| formula | space group | system | functional | remark | result | lab value |
|---|---|---|---|---|---|---|
| Sr2MnSi2O7 | P-421m | - | r2SCAN+U | - | net moment 0.0 μB/atom | - |
| BiZr | Cmcm | - | r2SCAN, intrinsic part, bands filled at 300 K | - | spin Hall conductivity in r2SCAN with the spin along its own flow 153 ħ/e S/cm; spin Hall conductivity in r2SCAN -137 ħ/e S/cm | - |
| Ba2ClCuO2 | R-3m | wavelength: 248, thickness: 2000, diameter: 80, bias: 5, gap: HSE06, bands: semilocal, electron mobility: 11, permittivity: 11 | HSE06, with r2SCAN's spin-orbit correction | with an input set by hand | calculated band gap in the photodiode 3.94 eV | - |
| orthorhombic chromium vanadate | Cmcm | - | r2SCAN+U | - | bulk modulus 109 GPa | bulk modulus = 63 GPa (CrVO4-type) |
| Ba2O6ThTi | P4/mmm | - | r²SCAN | - | shear modulus 74 GPa; Young's modulus 188 GPa | - |
| NiRuF6 | R-3 | - | r2SCAN+U+rVV10 | - | net moment 0.0 μB/atom | - |
| Ba2La2O5 (010) surface | Cmce | - | r²SCAN | - | surface energy 0.7 J/m2 | - |
| SnIrSe | P21/c | - | AMSET (on HSE06's bands) | - | mobility of electrons in the photodiode 16.1 cm²/(V s); mobility of holes in the photodiode 262.7 cm²/(V s) | - |
| Fe2MnAl | I4/mmm | (112) surface | r²SCAN | - | surface energy 1.9 J/m2 | - |
| NaAlF4 | Cmcm | (010) surface | r2SCAN+rVV10 | - | surface energy 0.4 J/m2 | - |
| PbSnO3 | R-3 | - | r2SCAN's bands fitted to HSE06's (with spin-orbit coupling) | - | band gap of the bands used, in HSE06 with spin-orbit coupling 2.04 eV | - |
| CdMgS4Zn2 | I-42m | - | r2SCANh, of the electrons alone, at long wavelengths | - | birefringence 0.003; refractive index 2.184 | - |
| CuHf4Si3 | Pmm2 | - | r²SCAN | - | phonon-limited resistivity at 300 K along the best direction 20.70 μΩ cm | - |
| γ-gallium | - | - | Meep, on r2SCAN | - | wire-grid extinction ratio at 193 nm 3.5 dB; wire-grid transmittance at 193 nm 26 % | - |
| N4Y3Zr | Cmmm | - | r²SCAN | - | spin polarisation of the current, negative for the minority spin 0.00 %; lowest plasma frequency of any direction 4.67 eV; highest plasma frequency of any direction 5.02 eV; resistivity times mean free path 19.2 10⁻¹⁶ Ω m²; resistivity times mean free path, along the best axis 18.3 10⁻¹⁶ Ω m²; resistivity times mean free path, along the worst axis 20.6 10⁻¹⁶ Ω m² | - |
| TiGeTe4 | Cmc21 | - | strained cells' stresses (r2SCAN+rVV10) | - | longitudinal modulus, as AMSET was given it 57 GPa | - |